Within r²SCAN+rVV10, Y2Sn3Te6 (C2/m) (remark: without LO-TO splitting) is found to have a highest zone-center phonon of 159 cm-1. The (101) surface plane of orthorhombic SeO2 (selenium(IV) oxide) (No. 19) was studied in r²SCAN+rVV10, where its ionization potential equals 7.56 eV. YTaRu4SnGe (P4/mmm) was studied in r²SCAN, where its volume equals 16.1 Å³/atom. Within r²SCAN, rhombohedral KPdSe2 (potassium palladium selenide) (No. 166) is found to have a calculated least direct gap of 0.58 eV. Within r²SCAN, orthorhombic Ti5Cu4B8 (titanium copper boride) (No. 71) is found to have a magnetic moment of 0.00 μB/atom. Within r²SCAN+rVV10, hexagonal CsPbP (cesium lead phosphide) (No. 186) is found to have a formation energy of -0.40 eV/atom. Within r²SCAN+rVV10, triclinic SrCa7Sb8S16F8 (No. 1) is found to have a volume of 21.2 Å³/atom. Within HSE06, tetragonal LiAgAl2Te4 (lithium silver aluminum telluride) (No. 82) is found to have a calculated least direct gap of 2.72 eV and a calculated band gap with spin-orbit coupling of 2.49 eV. Within r²SCAN, the (100) surface plane of tetragonal SrLaC4 (strontium lanthanum carbide) (No. 141) is found to have a work function of 2.28 eV. Within r²SCAN, the (301) surface plane of orthorhombic LaInSb2 (lanthanum indium antimonide) (No. 62) is found to have a surface energy of 0.61 J/m2. monoclinic Rb2HgZn2GeTe6 (001) (No. 15) was studied in r²SCAN+rVV10, where its ionization potential equals 4.35 eV. Ba2GaO2N (C2/c) was studied in r²SCAN with the gap of HSE06, with independent particles, where its film's extinction coefficient k at 193 nm equals 0.89 and its film's refractive index n at 193 nm equals 2.41. Within HSE06, trigonal GaAl3N4 (gallium aluminum nitride) (No. 156) is found to have a lattice thermal conductivity in its best direction at 300 K by the Boltzmann equation in HSE06 of 196.38 W/(m K). hexagonal Ti4InC3 (titanium indium carbide) (No. 194) was studied in r²SCAN, where its bulk modulus equals 176 GPa. Within HSE06, MgCrV(PO4)2F2 (P-1) (remark: without scattering by spins) is found to have a lattice thermal conductivity along a at 300 K by the Boltzmann equation in HSE06 of 7.80 W/(m K), a lattice thermal conductivity along b at 300 K by the Boltzmann equation in HSE06 of 11.81 W/(m K), a lattice thermal conductivity along c at 300 K by the Boltzmann equation in HSE06 of 7.77 W/(m K), a mean lattice thermal conductivity with one isotope of each element at 300 K by the Boltzmann equation in HSE06 of 8.72 W/(m K) and a lattice thermal conductivity in its best direction at 300 K by the Boltzmann equation in HSE06 of 11.83 W/(m K). monoclinic K4CuIn5Se10 (potassium copper indium selenide) (No. 9) was studied in r²SCAN, where its bulk modulus equals 19 GPa.